| Formula | Theory | Remark | Result |
|---|---|---|---|
| amorphous Ga36In33Sn31 oxide | r2SCAN+rVV10 | a learned potential made the glass | mean Born charge (Ga) 3.01 e; mean Born charge (In) 3.32 e; mean Born charge (O) -2.07 e; mean Born charge (Sn) 4.00 e |
| Zn15.9In12.6Zr12.2O59.3 glass | r2SCAN+rVV10 | a learned potential made the glass | mean Born charge (In) 3.31 e; mean Born charge (O) -2.30 e; mean Born charge (Zn) 2.17 e; mean Born charge (Zr) 4.95 e |
| amorphous As6Se94 | r2SCAN+rVV10 | a learned potential made the glass | mean Born charge (As) 1.53 e; mean Born charge (Se) -0.10 e |
| Zr18Si11.7Hf3.7O66.7 glass | r2SCAN+rVV10 | a learned potential made the glass | mean Born charge (Hf) 4.97 e; mean Born charge (O) -2.24 e; mean Born charge (Si) 3.56 e; mean Born charge (Zr) 4.92 e |
| Hf13.9Si11.8Al9.1O65.2 glass | r2SCAN+rVV10 | a learned potential made the glass | mean Born charge (Al) 2.89 e; mean Born charge (Hf) 4.62 e; mean Born charge (O) -2.01 e; mean Born charge (Si) 3.45 e |
| GeSe glass (atomic ratio Ge:Se = 5:95) | r2SCAN+rVV10 | a learned potential made the glass | mean Born charge (Ge) 2.33 e; mean Born charge (Se) -0.12 e |
| amorphous Hf75Si25 oxide | r2SCAN+rVV10 | a learned potential made the glass | mean Born charge (Hf) 4.86 e; mean Born charge (O) -2.27 e; mean Born charge (Si) 3.59 e |
| Si–Mg–O–N glass (27.6 at.% Si, 12.4 at.% Mg, 45 at.% O and 15 at.% N) | r2SCAN+rVV10 | a learned potential made the glass | mean Born charge (Mg) 2.05 e; mean Born charge (N) -2.10 e; mean Born charge (O) -1.80 e; mean Born charge (Si) 3.16 e |